{"formula": "BaZn₂GaGe (barium zinc gallium germanide)", "sg": "I4mm", "xc": "r²SCAN", "energy of formation [eV per atom]": -0.43}